formula & symmetry & method & result \\
\hline
MnCuAl & Imma & r²SCAN & density 5.81 g/cm³; energy above competing phases 37 meV/atom; cohesive energy 3.79 eV/atom; states at Fermi level 0.30 per eV per atom \\
Sr$_3$Sc$_2$Si$_3$O$_{12}$ & Ia$\bar{3}$d & r²SCAN & volume 12.3 Å³ per atom \\
In$_2$MoO$_6$ & P4$_2$/mnm & r²SCAN & density 6.33 g/cm³; energy above competing phases 79 meV/atom; cohesive energy 4.95 eV/atom \\
CaSc2O4 & Cmcm & r²SCAN & shear modulus 90 GPa; Young's modulus 228 GPa \\